PBEsol + non-self-consistent spin-orbit coupling on rescaled r2SCAN geometries gives a freestanding 0.8 nm (10-10) film of Al<sub>3</sub>Pt<sub>2</sub> (space group #164) (atomic layers: 7, termination: Al on both faces) a density of states at the Fermi level of 0.141 states/(eV atom).
LDA on r2SCAN+rVV10 geometries gives a shorted capacitor of polar (Pca21) Hf0.5Zr0.5O2 (001) between O-ended RuO2(100) electrodes (8 cation planes thick, ordered alloy, rutile RuO2 strained to fit the film, abrupt single-domain model, polarization counted from cubic fluorite, with 1 O removed for each outermost cation at its top interface, polarized away from the top interface) (remark: not checked against measurements; an electrode reconstructed; an energy is sensitive to spin; the reference film became distorted at an interface; includes any change in the interface's reconstruction) a formation energy of the O-deficient interface from the stoichiometric one, referenced to O<sub>2</sub> at 0 K without correction of 3.20 eV per O removed.
r2SCAN with HSE06 band edges predicts that interstitial Co in cubic Sc2O3 (space group Ia-3) (remark: a lower state may be missing; less sure for a partly filled d or f shell; the host's gap may be too narrow) has a (2+/3+) triple donor level above the valence band of 1.55 eV, a (2+/3+) triple donor level below the conduction band of 4.14 eV, a (1+/2+) double donor level above the valence band of 2.38 eV, a (1+/2+) double donor level below the conduction band of 3.31 eV, a (1−/1+) transition level above the valence band of 4.87 eV and a (1−/1+) transition level below the conduction band of 0.83 eV.
HSE06-D3(BJ)//r2SCAN+rVV10 gives the reaction O-BH2* + H2O → O-BH(OH)* + H2 (co-reactant's ligand exchange; following O-H* + BH3 → O-BH2* + H2; the grafted B is bonded to one O of the surface) on α-cristobalite SiO2(101) with 4.9 single silanols per nm² (1.63 nm² cell) (remark: r2SCAN+rVV10 missed its lab check on barriers) a reaction barrier with respect to the adsorbed initial state of 0.84 eV, a TS energy relative to isolated reactants of -0.10 eV and an E(TS) − E(adsorbed products) of 1.28 eV.
DFT-HSE06 gives an O<sub>As</sub>-Sn<sub>Ga</sub> pair in zinc blende AsGa (charge +1, spin 1/2, about C3v symmetry, nucleus: Ga with 4 As at 2.44 to 2.47 Å, 4.15 Å from the atom with the most spin, mean of 3 alike) (remark: this charge is never the stable one) a site spin magnetisation (Voronoi-cell integration) of 0.021 electrons, a s contribution to the site's PAW-sphere spin magnetisation of 0.002 electrons, a site-projected net spin of p character (PAW sphere) of 0.013 electrons and a d-projected spin magnetization within the atom's PAW sphere of 0.004 electrons.
ωB97M-V/C-PCM//B3LYP-D4 predicts that the cleavage by F⁻ with NH<sub>4</sub>⁺ of the Si–O bond of Si(NH<sub>2</sub>)<sub>2</sub>(OH)–OSiH<sub>3</sub>, a silicon oxynitride cluster, in aqueous medium (3 additional explicit water molecules, 1 M preassociated etchant, associative pathway) (remark: this method missed its lab check) has a free energy of the pre-reaction complex with respect to the isolated reactants at 25 °C of 17.2 kJ mol⁻¹, a Gibbs free energy of the first transition state (Si-O bond formation and H transfer) relative to the separated reactants at 25 °C of 60.6 kJ mol⁻¹, a free energy of intermediate 1 (adduct) at 25 °C with respect to the separated reactants of 0.8 kJ mol⁻¹, a free energy of the hydrogen-transfer transition state TS2 with respect to the isolated reactants at 25 °C of 37.7 kJ mol⁻¹, a Gibbs free energy of the second intermediate (adduct) relative to the separated reactants at 25 °C of -3.0 kJ mol⁻¹ and a Gibbs free energy of TS3 (Si-F bond formation) relative to the separated reactants at 25 °C of 30.7 kJ mol⁻¹.
PBEsol on r2SCAN geometries predicts that Zn_W in a-W<sub>2</sub>C (mean value over the sites sampled) (remark: not checked against measurements; a learned potential made the glass) has an E<sub>sub</sub> with μ_Zn and μ_W set to the bulk elements of 0.79 eV.
rev-vdW-DF2 gives CH<sub>2</sub>CCH* → CH<sub>2</sub>CC* + H* on the Al-terminated Ni<sub>2</sub>Al<sub>3</sub>(10-11) surface (remark: not checked against measurements) a ΔE<sub>rxn</sub> (species adsorbed separately) of 0.50 eV.
CCSD(T)//ωB97X-D3(BJ) gives gas-phase negative ion formation via e⁻ + TaClBr<sub>4</sub> → TaBr<sub>4</sub> + Cl⁻ (remark: not checked against measurements) an E<sub>th</sub> (thermochemical, 0 K) of -0.04 eV.
DFT-r2SCAN gives Re diffusion by exchange with a vacancy in AlIr (space group #221) (Ir-site substitutional–vacancy pair, vacancy also on the Ir site) a Bader charge on Re at the saddle point of -0.79 e, a transition-state rhenium magnetic moment of 1.20 Bohr magnetons, a V<sub>rel</sub> (saddle point) of 3.3 Å³, a minimum Re-Al distance at the transition state of 2.47 Å and a minimum Re-Ir distance at the transition state of 2.63 Å.
DFT (LDA) gives Ga,P co-doped antipolar orthorhombic Pbca Hf<sub>0.5</sub>Zr<sub>0.5</sub>O<sub>2</sub> with 9.38% Ga and 9.38% P on the cation sites (0 GPa, Hf<sub>13</sub>Zr<sub>13</sub>Ga<sub>3</sub>P<sub>3</sub>O<sub>64</sub> quasirandom supercell, single configuration) (remark: not checked against measurements) a shortest lattice parameter of the pseudocubic cell of 4.928 Å, a pseudocubic lattice parameter b<sub>pc</sub>, with a<sub>pc</sub> ≤ b<sub>pc</sub> ≤ c<sub>pc</sub> of 5.059 Å and a length of the longest pseudocubic cell edge of 5.156 Å.
r2SCAN+rVV10 gives antipolar orthorhombic (Pbca) ZrO2 with N on 1.56% of the anion sites and F on 1.56% of the anion sites (no external stress, supercell composition Zr<sub>32</sub>O<sub>62</sub>NF) a volume per cation of 33.74 Å³.
LAK with a full core hole on r2SCAN geometries gives an O atom (neighbours In at 2.07 Å (which has 5 O), In at 2.18 Å (6 O), In at 2.18 Å (6 O); 1.93 Å from the defect) at an O vacancy (charge +2; the missing O was bonded to 4 In; nearest metals In at 2.1 Å, In at 2.2 Å, In at 2.5 Å, In at 2.7 Å and In at 3.0 Å) in amorphous oxide with a metal composition of In:Ga:Zn = 10:1:1 (1 eV smearing, energy calibration from the experimental ZnO peak position) (remark: not checked against measurements; a learned potential made the glass; includes a lasting rearrangement of the glass) an absolute height of the 1st of 4 peaks in the oxygen K-edge absorption spectrum of 1.12 Mb, a σ<sub>peak</sub> (O K-edge, 2nd of 4 peaks) of 0.54 Mb, an O K-edge absorption cross section at the 3rd of 4 peaks of 0.60 Mb and a σ<sub>abs</sub> at the 4th of 4 O K-edge maxima of 0.43 Mb.
HSE06 on r2SCAN geometries gives a hydroxyl's O at interstitial H (charge -1; with two electrons trapped on metals) in amorphous oxide with a metal composition of In:Ga:Zn = 2:1:3 (remark: such values missed their lab check; a learned potential made the glass; most sites may ionize in a larger cell; some sites aren't minima in HSE06; most sites include a lasting rearrangement of the glass; most sites are probably less stable than at charge +1) a ¹⁷O NMR quadrupolar coupling magnitude abs(C_Q), averaged over 29 sites of 5.01 MHz, a min abs(C_Q) of ¹⁷O over 29 sites of 1.45 MHz, a maximum absolute nuclear quadrupole coupling constant C_Q of oxygen-17 among 29 sites of 7.58 MHz, a 1σ width of the distribution of oxygen-17 quadrupolar coupling (C_Q) magnitudes over 29 sites of 1.44 MHz, a mean absolute ¹⁷O NQCC (C_Q) for the 5 sites with a first coordination shell of 2 In and 1 Zn of 4.21 MHz and a mean absolute ¹⁷O NQCC (C_Q) for the 6 sites with a first coordination shell of 1 In and 2 Zn of 5.57 MHz.
DFT-r2SCAN predicts that a Zn atom (bonded to 4 O; 2.79 Å from the defect) at an O vacancy holding one H (charge -1; as H on metal; the missing O was bonded to 1 In and 2 Ga; nearest metals In at 1.8 Å, Ga at 1.8 Å, Ga at 2.4 Å, Zn at 2.8 Å and In at 2.9 Å) in amorphous oxide with a metal composition of In:Ga:Zn = 2:3:1 (remark: not checked against measurements; a learned potential made the glass; metals trap two of the electrons, and in HSE06 such forms are almost never as stable as charge +1; without the cell's charged background, about 0.2 eV higher per unit of positive charge; with the core hole its sign may differ) has a Zn 1s binding energy shift in the initial-state approximation, relative to the Zn mean in the pristine film of 0.26 eV and a Zn 1s BE shift (initial state only, same atom, defective minus pristine) of 0.12 eV.
rev-vdW-DF2//r2SCAN+rVV10 predicts that Zr(NEtMe)4 adsorbed on bare Si0.5Ge0.5(100), with buckled dimers (p(2×2)) (molecular adsorbate, areal density 0.41 nm⁻²) (remark: the same calculation in r2SCAN+rVV10 missed its lab check; partly dissociated, with a bond stretched by over 18%; one random arrangement of the alloy) has an energy of adsorption, negative when adsorption is favorable of -3.23 eV.